Sr6PdPt (Amm2) by r2SCAN+rVV10 => stiffness coefficient c44 13.8 GPa, stiffness coefficient c55 8.0 GPa, stiffness coefficient c66 14.8 GPa